Simulation summary

MS0 run on HfZrV2Ge2 in I4mm (remark: doubtful: it includes the strain energy of another functional's geometry) finished: formation energy = -0.73 eV/atom
r²SCAN run on Ge3Si in Pmma, +3% biaxial strain in the (010) plane, other dimensions held (remark: without LO-TO splitting) finished: top zone-centre optical mode = 381 1/cm
DD-r2SCANH run on PtSnSeS2 in C2/m finished: computed band-gap energy = 2.12 eV
GGA-PBEsol run on scandium sesquisulfide in R-3 finished: static dielectric constant = 21.0
r²SCAN run on lithium calcium selenide Li2CaSe2 in P-3m1 finished: volume = 21.2 A^3/atom
r2SCAN+rVV10 run on VWSe2Te2 in P3m1 finished: DOS within ~0.2 eV of EF = 0.147 states/eV per atom, spin polarization near the Fermi level = 23.64 %, maximum atom-resolved spin moment = 1.121 μ_B
PET-MAD-S 1.6 (machine-learned potential) run on Sr5CaO6 in C2/m finished: bulk elastic modulus = 92 GPa
EAM (force field) run on Fe-Co-Al compound Fe2Co2Al in R-3m finished: bulk elastic modulus = 152 GPa
r²SCAN run on Ni-Cu-Al compound Ni2Cu3Al2 in C2/m finished: DOS within ~0.4 eV of EF = 0.392 states/eV per atom, max. Γ phonon freq. (computed cell) = 381.7 1/cm
PET-MAD-S 1.6 (machine-learned potential) run on lead hafnium selenide PbHfSe3 in P-1 finished: bulk elastic modulus = 24 GPa
r²SCAN run on hafnium digermanide in Cmcm, -4.5% biaxial strain in the (010) plane, other dimensions held finished: average nearest-neighbour interatomic distance = 2.564 Å, minimum first-shell distance around Ge = 2.495 Å, maximum first-shell bond length around germanium = 2.801 Å
rigid-ion Morse (force field) run on Zn2SiO4 in I-42m finished: arithmetic mean of the Voigt and Reuss shear moduli = 28.71 GPa, E_VRH = 79.37 GPa, single-crystal elastic constant C11 = 130.7 GPa, single-crystal elastic constant C12 = 96.76 GPa, single-crystal elastic constant C13 = 107.0 GPa, single-crystal elastic constant C33 = 130.9 GPa